Ga2Sr8O (space group #12)
functional: r2SCAN+rVV10
magnetic moment: 0.0 μB/atom